{"compound": "β-Al0.25Ga1.75O3/β-Al0.75In0.5Ga0.75O3 on β-Al1.25In0.5Ga0.25O3(010)", "method": "a dielectric-dependent hybrid + spin-orbit coupling", "conduction band offset (β-Al0.75In0.5Ga0.75O3 relative to β-Al0.25Ga1.75O3) [eV]": -0.234, "calculated band gap of β-Al0.25Ga1.75O3 [eV]": 5.20, "calculated band gap of β-Al0.75In0.5Ga0.75O3 [eV]": 4.96}
{"compound": "interface of In0.3125Ga0.6875As0.875Sb0.125 with GaAs, strained to GaAs (001)", "method": "HSE06 + spin-orbit coupling", "conduction band offset (GaAs relative to In0.3125Ga0.6875As0.875Sb0.125) [eV]": 0.273, "valence band offset (In0.3125Ga0.6875As0.875Sb0.125 relative to GaAs) [eV]": 0.348, "calculated band gap of In0.3125Ga0.6875As0.875Sb0.125 [eV]": 0.684, "calculated band gap of GaAs [eV]": 1.30}
{"compound": "interface of In0.3125Al0.375Ga0.3125P with AlAs, strained to AlAs (001)", "method": "HSE06 + spin-orbit coupling", "conduction band offset (AlAs relative to In0.3125Al0.375Ga0.3125P) [eV]": 0.00956, "valence band offset (In0.3125Al0.375Ga0.3125P relative to AlAs) [eV]": -0.0496, "calculated band gap of In0.3125Al0.375Ga0.3125P [eV]": 2.03, "calculated band gap of AlAs [eV]": 1.99}
{"compound": "interface of In0.4375Al0.25Ga0.3125As0.5P0.5 with In0.4375Al0.5625As0.8125P0.1875, strained to InP (001)", "method": "HSE06 + spin-orbit coupling", "conduction band offset (In0.4375Al0.5625As0.8125P0.1875 relative to In0.4375Al0.25Ga0.3125As0.5P0.5) [eV]": 0.185, "valence band offset (In0.4375Al0.25Ga0.3125As0.5P0.5 relative to In0.4375Al0.5625As0.8125P0.1875) [eV]": 0.0788, "calculated band gap of In0.4375Al0.25Ga0.3125As0.5P0.5 [eV]": 1.37, "calculated band gap of In0.4375Al0.5625As0.8125P0.1875 [eV]": 1.63}
{"compound": "interface of Ge with SiGe (62.5% Ge), strained to Ge (001)", "method": "HSE06 + spin-orbit coupling", "conduction band offset (Si0.375Ge0.625 relative to Ge) [eV]": -0.217, "valence band offset (Ge relative to Si0.375Ge0.625) [eV]": 0.220, "calculated band gap of Ge [eV]": 0.716, "calculated band gap of Si0.375Ge0.625 [eV]": 0.719}
{"compound": "interface of GaAsSb (50% Sb) with AlAsSb (87.5% Sb), strained to InAs (001)", "method": "HSE06 + spin-orbit coupling", "conduction band offset (AlAs0.125Sb0.875 relative to GaAs0.5Sb0.5) [eV]": 0.829, "valence band offset (GaAs0.5Sb0.5 relative to AlAs0.125Sb0.875) [eV]": 0.369, "calculated band gap of GaAs0.5Sb0.5 [eV]": 0.299, "calculated band gap of AlAs0.125Sb0.875 [eV]": 1.50}
{"compound": "interface of AlAsSb (18.75% Sb) with In0.5625Al0.1875Ga0.25As, strained to InP (001)", "method": "HSE06 + spin-orbit coupling", "conduction band offset (In0.5625Al0.1875Ga0.25As relative to AlAs0.8125Sb0.1875) [eV]": -0.503, "valence band offset (AlAs0.8125Sb0.1875 relative to In0.5625Al0.1875Ga0.25As) [eV]": -0.107, "calculated band gap of AlAs0.8125Sb0.1875 [eV]": 1.49, "calculated band gap of In0.5625Al0.1875Ga0.25As [eV]": 0.882}
{"compound": "interface of Al0.4375Ga0.5625As0.6875P0.3125 with GaAsP (18.75% P), strained to AlAs0.125P0.875 (001)", "method": "HSE06 + spin-orbit coupling", "conduction band offset (GaAs0.8125P0.1875 relative to Al0.4375Ga0.5625As0.6875P0.3125) [eV]": 0.181, "valence band offset (Al0.4375Ga0.5625As0.6875P0.3125 relative to GaAs0.8125P0.1875) [eV]": -0.333, "calculated band gap of Al0.4375Ga0.5625As0.6875P0.3125 [eV]": 1.81, "calculated band gap of GaAs0.8125P0.1875 [eV]": 1.66}
{"compound": "Si/Si0.1875Ge0.8125 on Ge(001)", "method": "HSE06 + spin-orbit coupling", "conduction band offset (Si0.1875Ge0.8125 relative to Si) [eV]": 0.761, "valence band offset (Si relative to Si0.1875Ge0.8125) [eV]": -0.406, "calculated band gap of Si [eV]": 0.469, "calculated band gap of Si0.1875Ge0.8125 [eV]": 0.824}
{"compound": "interface of AlAsP (56.25% P) with InGaP (37.5% In), strained to In0.1875Ga0.8125As (001)", "method": "HSE06 + spin-orbit coupling", "conduction band offset (In0.375Ga0.625P relative to AlAs0.4375P0.5625) [eV]": 0.290, "valence band offset (AlAs0.4375P0.5625 relative to In0.375Ga0.625P) [eV]": -0.303, "calculated band gap of AlAs0.4375P0.5625 [eV]": 1.76, "calculated band gap of In0.375Ga0.625P [eV]": 1.74}
{"compound": "interface of In0.3125Al0.1875Ga0.5As with In0.5Al0.5As0.5625P0.4375, strained to InP (001)", "method": "HSE06 + spin-orbit coupling", "conduction band offset (In0.5Al0.5As0.5625P0.4375 relative to In0.3125Al0.1875Ga0.5As) [eV]": 0.426, "valence band offset (In0.3125Al0.1875Ga0.5As relative to In0.5Al0.5As0.5625P0.4375) [eV]": 0.334, "calculated band gap of In0.3125Al0.1875Ga0.5As [eV]": 0.961, "calculated band gap of In0.5Al0.5As0.5625P0.4375 [eV]": 1.72}
{"compound": "Zn0.5Cd0.5Se/Zn0.25Cd0.3125Mg0.4375S0.75Se0.25 on Zn0.25Cd0.3125Mg0.4375S0.75Se0.25(001)", "method": "HSE06 + spin-orbit coupling", "conduction band offset (Zn0.25Cd0.3125Mg0.4375S0.75Se0.25 relative to Zn0.5Cd0.5Se) [eV]": 0.426, "valence band offset (Zn0.5Cd0.5Se relative to Zn0.25Cd0.3125Mg0.4375S0.75Se0.25) [eV]": 0.818, "calculated band gap of Zn0.5Cd0.5Se [eV]": 1.72, "calculated band gap of Zn0.25Cd0.3125Mg0.4375S0.75Se0.25 [eV]": 2.96}
{"compound": "interface of InAsP (18.75% P) with InAs, strained to AlAs0.0625Sb0.9375 (001)", "method": "HSE06 + spin-orbit coupling", "conduction band offset (InAs relative to InAs0.8125P0.1875) [eV]": -0.0781, "valence band offset (InAs0.8125P0.1875 relative to InAs) [eV]": -0.0410, "calculated band gap of InAs0.8125P0.1875 [eV]": 0.346, "calculated band gap of InAs [eV]": 0.227}
{"compound": "interface of Ba0.5Sr0.5Sn0.25Ti0.75O3 with KNbO3, strained to Ba0.5Sr0.5Sn0.25Ge0.75O3 (001)", "method": "a dielectric-dependent hybrid + spin-orbit coupling", "remark": "this method failed a lab check: barrier for electrons", "conduction band offset (KNbO3 relative to Ba0.5Sr0.5Sn0.25Ti0.75O3) [eV]": -0.739}
{"compound": "interface of InGaSb (12.5% In) with In0.3125Ga0.6875As0.25Sb0.75, strained to In0.125Al0.875Sb (001)", "method": "HSE06 + spin-orbit coupling", "conduction band offset (In0.3125Ga0.6875As0.25Sb0.75 relative to In0.125Ga0.875Sb) [eV]": -0.230, "valence band offset (In0.125Ga0.875Sb relative to In0.3125Ga0.6875As0.25Sb0.75) [eV]": 0.0858, "calculated band gap of In0.125Ga0.875Sb [eV]": 0.316, "calculated band gap of In0.3125Ga0.6875As0.25Sb0.75 [eV]": 0.172}
{"compound": "Si0.25Ge0.6875Sn0.0625/Ge on Ge(001)", "method": "HSE06 + spin-orbit coupling", "conduction band offset (Ge relative to Si0.25Ge0.6875Sn0.0625) [eV]": -0.0252, "valence band offset (Si0.25Ge0.6875Sn0.0625 relative to Ge) [eV]": -0.0899, "calculated band gap of Si0.25Ge0.6875Sn0.0625 [eV]": 0.831, "calculated band gap of Ge [eV]": 0.716}
{"compound": "interface of AlGaAs (12.5% Al) with In0.125Al0.875P0.75Sb0.25, strained to GaAs (001)", "method": "HSE06 + spin-orbit coupling", "conduction band offset (In0.125Al0.875P0.75Sb0.25 relative to Al0.125Ga0.875As) [eV]": -0.128, "valence band offset (Al0.125Ga0.875As relative to In0.125Al0.875P0.75Sb0.25) [eV]": 0.151, "calculated band gap of Al0.125Ga0.875As [eV]": 1.44, "calculated band gap of In0.125Al0.875P0.75Sb0.25 [eV]": 1.46}
{"compound": "β-Ga2O3/β-Al0.75In0.25GaO3 on β-Ga2O3(010)", "method": "a dielectric-dependent hybrid + spin-orbit coupling", "conduction band offset (β-Al0.75In0.25GaO3 relative to β-Ga2O3) [eV]": 0.518, "calculated band gap of β-Ga2O3 [eV]": 5.04, "calculated band gap of β-Al0.75In0.25GaO3 [eV]": 5.54}
{"compound": "interface of SrHfO3 with YScO3, strained to KTaO3 (001)", "method": "a dielectric-dependent hybrid + spin-orbit coupling", "remark": "this method failed a lab check: barrier for electrons", "conduction band offset (YScO3 relative to SrHfO3) [eV]": 0.792}
{"compound": "interface of Si0.625Ge0.3125Sn0.0625 with SiGe (75% Ge), strained to Si0.25Ge0.75 (001)", "method": "HSE06 + spin-orbit coupling", "conduction band offset (Si0.25Ge0.75 relative to Si0.625Ge0.3125Sn0.0625) [eV]": 0.288, "valence band offset (Si0.625Ge0.3125Sn0.0625 relative to Si0.25Ge0.75) [eV]": -0.194, "calculated band gap of Si0.625Ge0.3125Sn0.0625 [eV]": 0.831, "calculated band gap of Si0.25Ge0.75 [eV]": 0.925}
{"compound": "interface of In0.1875Al0.0625Ga0.75As with GaAsSb (43.75% Sb), strained to GaAs (001)", "method": "HSE06 + spin-orbit coupling", "conduction band offset (GaAs0.5625Sb0.4375 relative to In0.1875Al0.0625Ga0.75As) [eV]": 0.283, "valence band offset (In0.1875Al0.0625Ga0.75As relative to GaAs0.5625Sb0.4375) [eV]": -0.539, "calculated band gap of In0.1875Al0.0625Ga0.75As [eV]": 1.12, "calculated band gap of GaAs0.5625Sb0.4375 [eV]": 0.866}
{"compound": "interface of Ge with Si0.375Ge0.5625Sn0.0625, strained to Ge (001)", "method": "HSE06 + spin-orbit coupling", "conduction band offset (Si0.375Ge0.5625Sn0.0625 relative to Ge) [eV]": -0.114, "valence band offset (Ge relative to Si0.375Ge0.5625Sn0.0625) [eV]": 0.174, "calculated band gap of Ge [eV]": 0.716, "calculated band gap of Si0.375Ge0.5625Sn0.0625 [eV]": 0.775}
{"compound": "interface of MgSSe (56.25% Se) with MgS0.5Se0.375Te0.125, strained to MgS0.5Se0.375Te0.125 (001)", "method": "HSE06 + spin-orbit coupling", "conduction band offset (MgS0.5Se0.375Te0.125 relative to MgS0.4375Se0.5625) [eV]": 0.0148, "valence band offset (MgS0.4375Se0.5625 relative to MgS0.5Se0.375Te0.125) [eV]": -0.688, "calculated band gap of MgS0.4375Se0.5625 [eV]": 3.75, "calculated band gap of MgS0.5Se0.375Te0.125 [eV]": 3.08}
{"compound": "interface of ZnCdSe (25% Zn) with Cd0.125Mg0.875Se0.4375Te0.5625, strained to Zn0.25Cd0.75Se (001)", "method": "HSE06 + spin-orbit coupling", "conduction band offset (Cd0.125Mg0.875Se0.4375Te0.5625 relative to Zn0.25Cd0.75Se) [eV]": 1.19, "valence band offset (Zn0.25Cd0.75Se relative to Cd0.125Mg0.875Se0.4375Te0.5625) [eV]": -0.241, "calculated band gap of Zn0.25Cd0.75Se [eV]": 1.54, "calculated band gap of Cd0.125Mg0.875Se0.4375Te0.5625 [eV]": 2.48}